First-principles data

With r2SCAN+rVV10, we obtain for triclinic C18H10Cl2CuN4 (P-1, #2) an electrons per atom (filled shells, Cu 3d) of 9.3, a band centre from the valence band top (filled shells, Cu 3d) of -2.17 eV, an electrons per atom (filled shells, C 2p) of 2.6, a band centre from the valence band top (filled shells, C 2p) of -5.30 eV, an electrons per atom (filled shells, N 2p) of 3.4 and a band centre from the valence band top (filled shells, N 2p) of -4.44 eV.